AgBiSCl2 (Cmcm) by DD-RSH-CAM with spin-orbit coupling -> computed DD-RSH-CAM minimum direct gap minus fundamental gap 0.00 eV
ScTiMo2C4 (No. 164) by anisotropic Eliashberg theory in r2SCAN -> anisotropic Migdal–Eliashberg critical temperature Tc calculated with r²SCAN 34.7 K
NaLi2(NO3)3 (No. 15) by r2SCAN meta-GGA (remark: without LO-TO splitting) -> ω_max(Γ) 1456 cm^-1
ThCoBi (F-43m) by HSE06 hybrid DFT -> computed direct band gap 1.63 eV
TaW2MoB4 (Pmm2) by r2SCAN meta-GGA -> cell volume per atom 10.5 Å³/atom
TlSe-type TlInS2 (I4/mcm) by r2SCAN meta-GGA -> theoretical density 6.09 g/cm³, energy above the convex hull of competing phases 18 meV atom⁻¹, E_coh 3.28 eV atom⁻¹
LaPtAu (No. 62) by DFT (PBEsol) -> computed Eg 0.00 eV
TiAu2Zn (No. 123) by r2SCAN meta-GGA -> cell volume per atom 16.7 Å³/atom
Mn2Ga2S5 (No. 164) by r2SCAN+rVV10, averaged at 300 K -> average hole effective mass 1.03 m_e
SrLaNi3As3O (No. 129) by r2SCAN meta-GGA -> ωp,mid/ωp,min 15.5
Re3BeAlSi4 (No. 5) by DFT-LDA -> inverse absorption coefficient α⁻¹ at 30.4 nm from time-dependent density functional theory 77.9 nm, inverse absorption coefficient α⁻¹ at 58.4 nm from time-dependent density functional theory 10.8 nm, 30.4 nm reflectivity calculated with time-dependent DFT 0.33 %, 58.4 nm reflectivity calculated with time-dependent DFT 41.4 %
OsSn2 (Fm-3m) by r2SCAN meta-GGA -> formation energy from the elements 0.23 eV atom⁻¹
KCu4S3 (No. 123) by r2SCAN meta-GGA -> electron-phonon resistivity at 300 K 82.2 μΩ cm; vs observed: resistivity 244 μΩ cm (polycrystal, 298 K, conductivity, pressed pellet)
ilmenite CdSnO3 (R-3) by r2SCAN meta-GGA -> bulk modulus 152 GPa; vs observed: CdSnO3 (phase not stated): bulk modulus 185 GPa
LuAc2CoO6 (No. 148) by r2SCAN+U -> computed direct band gap 3.26 eV
Hf3Ni3Ga (No. 63) by r2SCAN+rVV10 -> net magnetic moment μ 0.00 μB per atom